First-principles data

compound	system	functional	remark	absolute IR intensity A per cell (E-field perpendicular to the surface) [km/mol]
a-Al2O3 with an areal F density of 7.2 atoms nm⁻²	band of the antisymmetric Al-F stretch of F bonded to two Al (mixed with the motion of the slab's own bonds; one mode per cell), 1.1 nm² cell	PBEsol	not checked against measurements; one small patch, and a learned potential made the glass; less sure, as it couples to atoms that were held	1.6
hydroxylated (-111)-oriented monoclinic HfO2 surface with 2.3 × 10¹⁴ terminal and 2.3 × 10¹⁴ bridging OH per cm²	band of the skeletal bend at Hf bonded to F and six O (mixed with the skeletal bend at W bonded to five F and two O; the 2nd highest in wavenumber of 4 such; one mode per cell) at the reacting site after the step O-H* + WF6 → O-WF5* + HF, 1.3 nm² cell	r2SCAN+rVV10	not checked against measurements; the product may have lower forms	2.0
Q³ α-cristobalite SiO2(101) surface (4.9 SiOH nm⁻²)	band of the bend of OH bonded to Si (mixed with the skeletal bend at CH bonded to two C and Hf; Si-O stretch of OH bonded to Si; the lower in wavenumber of 2 such; one mode per cell) at the reacting site after the step O-H* + Hf(MeCp)2Me(OMe) → O-Hf(MeCp)2(OMe)* + CH4, 1.6 nm² cell	rev-vdW-DF2	not checked against measurements; the product may have lower forms	34
pristine Si(001)(2×1)	band of the rock of SiH3 bonded to Si (the lower in wavenumber of 2 such; one mode per cell) at the reacting site after the step Si2H6(g) → Si2H5* + H* (at the two atoms of one dimer (bare Si and bare C)), 2.4 nm² cell	r2SCAN+rVV10	not checked against measurements; this method's intensities are noisy on Si and Ge, and weak ones by twofold or more; the product may have lower forms	8.1
AlN(0001), with NH2 on three in four of the top Al atoms and NH3 on the rest	band of the umbrella of NH3 bonded to Al (3 modes per cell), 1.0 nm² cell	r2SCAN+rVV10	not checked against measurements; the slab has an unscreened polarization field	110
H-terminated Ge(100)-(2×1) (one H per dimer atom)	band of the skeletal bend at N bonded to two C and Hf (mixed with the skeletal bend at Hf bonded to Ge and three N; N-C stretch of CH3 bonded to N; the highest in wavenumber of 3 such; one mode per cell) at the reacting site after the step Ge-H* + Hf(NEtMe)4 → Ge-Hf(NEtMe)3* + HNEtMe, 1.3 nm² cell	rev-vdW-DF2	not checked against measurements; the product may have lower forms	3.7
NH2/NH-terminated β-Si3N4(0001) (6.0 NH2 nm⁻², 6.0 NH nm⁻²)	band of the Si-N stretch of NH2 bonded to Si (mixed with the motion of the slab's own bonds; 3 modes per cell) at the reacting site before the step N-H* + Hf(NMe2)4 → N-Hf(NMe2)3* + HNMe2, 1.5 nm² cell	r2SCAN+rVV10	not checked against measurements	62
clean Ru(0001) surface	band of the antisymmetric deformation of CH3 bonded to N (the lower in wavenumber of 2 such; 2 modes per cell) at the reacting site after the step Hf(NMe2)4 → Hf(NMe2)3* + NMe2*, 1.0 nm² cell	PBEsol	not checked against measurements; the product may have lower forms	2.7
Si0.5Ge0.5(100)-(2×1), with one H on each dimer atom	band of the Si-H stretch of SiH bonded to three Ge (one mode per cell) at the reacting site after the step Si-H* + Hf(NMe2)4 → Si-Hf(NMe2)3* + HNMe2, 1.2 nm² cell	PBEsol	not checked against measurements; one random arrangement of the alloy; the product may have lower forms	13